La4Cu3Ge (Pmm2) by PET-MAD-S 1.6 (machine-learned potential) (remark: without LO-TO splitting) -> maximum zone-center phonon frequency (no LO-TO splitting) 170 cm⁻¹